Simulation summary

We ran M06-SX on an Au(In) center in InGaZnO₄ (indium gallium zinc oxide) in R3m (site fraction 1/4) and found that its calculated largest eigenvalue gap in the neighborhood of the Fermi level is 2.308 eV, its calculated HOMO-LUMO gap is 2.308 eV, its total magnetization of the cell is 2 μB and its largest local spin magnetic moment μ_spin is 0.976 μB. In experiments on undoped InGaZnO4 (R-3m), the band gap is 3.5 eV (single crystal). When HfTiN₂Se in C2/m is calculated with r²SCAN, the mean atomic volume is 14.0 Å^3/atom. When a Cu(Nb) center (12-fold site) in Nb₃B₂ in P4/mbm (site fraction 1/18) is calculated with r²SCAN, the lattice parameter a is 6.175 Å, the cell length c is 3.284 Å, the average of the 12 shortest interatomic distances from the doping site is 2.706 Å and the relative change in volume per atom is -1.281 %. We ran AM05 on Pb substituting for Ti (site 2 of 2) in HfZrTi2N4 in P4mm (1 in 8) and found that its mean density of states in a window of roughly ±0.4 eV centred on EF is 0.362 states/eV per atom. We ran r²SCAN+SOC on the (100) surface of Sc2NbSi2 in P4/mbm (13.7 Å film) and found that its calculated bandgap is 0.00 eV. We ran r²SCAN on a neutral V(Zn) center in Ti₂Rh₉Zn in P4/mmm (supercell of 48 atoms) and found that its average nearest-neighbor outward relaxation at the defect site is -0.035 Å and its largest atomic shift in the host crystal is 0.045 Å. We ran r²SCAN on Au substituting for Si in tetragonal SiS2 in I-42d (1 in 8) and found that its total magnetization of the cell is 0.999 μB and its largest local spin magnetic moment μ_spin is 0.134 μB. We ran PET-OMAD-S (machine-learned potential) on a neutral Pd vacancy (11-fold site) in Pd5AgSn3 in P63/mcm (36-atom cell, from the pure elements) and found that its formation enthalpy is 0.73 eV. When the Ru₂Co(11-20) surface in P-6m2 (film thickness 6.6 Å) is calculated with r²SCAN, the surface energy is 2.89 J/m^2. When a (11-20) film of CaNbB4 (about 8 Å thick, with Sr for the outermost Ca) is calculated with PBEsol, the average nearest-neighbor distance is 2.001 Å, the thickness between the outermost atoms is 7.605 Å and the nearest-neighbour distance from a substitution site to the rest of the slab is 2.931 Å. When the TaWMo₂(010) surface in Imm2 (film thickness 9.0 Å) is calculated with vdW-DF-cx, the mean density of states in a window of roughly ±0.2 eV centred on EF is 0.697 states/eV per atom. When the MoMnAs(110) surface in F-43m (film thickness 11.9 Å) is calculated with LDA (remark: doubtful: it includes the strain energy of another functional's geometry), the surface energy is 2.73 J/m^2.